Computed values

Ca$_3$BN$_3$ (P4/mmm, tetragonal), O substitutional on N ($\mathrm{O_{N}}$), Wyckoff position 1c at (0.5, 0.5, 0); r²SCAN with HSE06 band edges; E(0/+1) - E$_{VBM}$ 1.30 eV; E$_{CBM}$ - E(0/+1) 0.02 eV
Cu4CdZnSn2S8 (P-42m), Cu vacancy; r²SCAN with HSE06 band edges; E(-1/0) - E$_{VBM}$ 0.06 eV; E$_{CBM}$ - E(-1/0) 1.07 eV
SbS$_2$ (C2/m, monoclinic), S-site vacancy ($\mathrm{V_{S}}$), 4i position, fractional coordinates 0.42, 0, 0.45; hybrid DFT (HSE06); E(-2/0) - E$_{VBM}$ 1.23 eV; E$_{CBM}$ - E(-2/0) 0.49 eV
theta-Al$_2$O$_3$, N substitutional on O ($\mathrm{N_{O}}$); hybrid DFT (HSE06); E(+2/+3) - E$_{VBM}$ 0.41 eV; E$_{CBM}$ - E(+2/+3) 6.16 eV; E(+1/+2) - E$_{VBM}$ 0.57 eV; E$_{CBM}$ - E(+1/+2) 6.00 eV; E(0/+1) - E$_{VBM}$ 1.30 eV; E$_{CBM}$ - E(0/+1) 5.27 eV
MgGeO$_3$ ilmenite, Ge antisite on the Mg site ($\mathrm{Ge_{Mg}}$); hybrid DFT (HSE06) (remark: further charges may be stable); E(0/+2) - E$_{VBM}$ 4.07 eV; E$_{CBM}$ - E(0/+2) 1.86 eV
Ag2ZnSnTe4 (I-4), Ag vacancy, site 2a at 0 0 0; DD-RSH-CAM; E(-1/0) - E$_{VBM}$ 0.04 eV; E$_{CBM}$ - E(-1/0) 1.04 eV
HgCdTe2 (P3m1), Te vacancy, site 1b at 1/3 2/3 0.87; hybrid DFT (HSE06) (remark: further charges may be stable); E(0/+2) - E$_{VBM}$ 0.58 eV; E$_{CBM}$ - E(0/+2) 0.03 eV
monoclinic HfO2 (P21/c), Mg on Hf's site next to N on O's site; PBE0; E(+1/+2) - E$_{VBM}$ 2.38 eV; E(0/+1) - E$_{VBM}$ 2.59 eV; E(-3/0) - E$_{VBM}$ 2.96 eV